First-principles data

Task: estimate the r²SCAN result for a neutral Pt monovacancy in orthorhombic Fe2Pt (Pnma) (supercell of 24 atoms, under iron-rich conditions).
Answer: formation energy 1.9 eV

Q: What does GGA-PBEsol give for a neutral Ag vacancy in Sr2Au3Ag (Cm) (24-atom cell, from the pure elements)?
A: The formation energy is 0.6 eV.

Q: What does r²SCAN give for a neutral Sb monovacancy in orthorhombic Mg2Pt5Sb (Pbam) (32-atom host supercell, chemical potentials taken from the elemental phases)?
A: The formation energy is 1.6 eV.

Task: estimate the GGA-PBEsol result for a neutral Sb vacancy (4-fold site) in RbMg4Sb3 (P4/mmm) (32-atom cell, from the pure elements).
Answer: formation energy 2.6 eV

Task: estimate the r²SCAN result for a neutral Hf monovacancy in tetragonal Hf4N5 (I4/m) (supercell of 36 atoms, under nitrogen-rich conditions) (remark: doubtful).
Answer: formation energy -0.3 eV

Q: What does HSE give for neutral antisite P on the Cr sublattice in monoclinic CrO5P (Cc) (28-atom host supercell, chemical potentials taken from the elemental phases)?
A: The formation energy is 0.6 eV.

Task: estimate the HSE result for neutral antisite As on the Al sublattice in trigonal AlAs3B2 (P3m1) (54-atom host supercell, chemical potentials taken from the elemental phases) (remark: doubtful: it includes the strain energy of another functional's geometry).
Answer: formation energy 2.2 eV

Task: estimate the HSE result for a neutral N monovacancy (next to 1 Mg and 5 Sc) in monoclinic HfMgN8Sc6 (C2/m) (48-atom host supercell, chemical potentials taken from the elemental phases) (remark: doubtful: it includes the strain energy of another functional's geometry).
Answer: formation energy 3.5 eV

Q: What does DFT-LDA give for a neutral native Fe interstitial in monoclinic Fe2Ge7Y3 (P2/m) (24-atom host supercell, chemical potentials taken from the elemental phases) (remark: doubtful: it includes the strain energy of another functional's geometry)?
A: The formation energy is 1.5 eV.

Task: estimate the GGA-PBEsol result for a neutral H interstitial defect in tetragonal C4TaTi4 (I4/m) (36-atom host supercell, chemical potentials taken from the elemental phases).
Answer: formation energy -0.8 eV

Q: What does HSE give for neutral antisite Zr on the Sn sublattice in monoclinic AlSn2Zr5 (C2/c) (32-atom host supercell, chemical potentials taken from the elemental phases) (remark: doubtful: it includes the strain energy of another functional's geometry)?
A: The formation energy is 2.5 eV.

Task: estimate the HSE result for a neutral Cu monovacancy in orthorhombic AuCu2Pd6Sn3 (Pmmm) (24-atom host supercell, chemical potentials taken from the elemental phases) (remark: doubtful: it includes the strain energy of another functional's geometry).
Answer: formation energy 0.5 eV

Task: estimate the r²SCAN result for a neutral Ga monovacancy (next to 10 Ga, 1 Sr and 3 Zn) in triclinic Ga9SrZn3 (P-1) (26-atom host supercell, chemical potentials taken from the elemental phases) (remark: doubtful: it includes the strain energy of another functional's geometry).
Answer: formation energy 0.1 eV

Q: What does GGA-PBEsol give for a neutral vanadium monovacancy (site 2 of 4) in cubic RuV15 (Pm-3m) (supercell of 32 atoms, under ruthenium-rich conditions)?
A: The formation energy is 2.3 eV.

Q: What does MACE-MPA-0 (machine-learned potential) give for a neutral Xe interstitial defect in rhombohedral Cr2GeMnSe6 (R3) (30-atom host supercell, chemical potentials taken from the elemental phases)?
A: The formation energy is 3.3 eV.

Q: What does HSE give for a neutral Pt monovacancy (11-fold site) in tetragonal BiPt5Si (P4/mmm) (28-atom host supercell, chemical potentials taken from the elemental phases) (remark: doubtful: it includes the strain energy of another functional's geometry)?
A: The formation energy is 1.2 eV.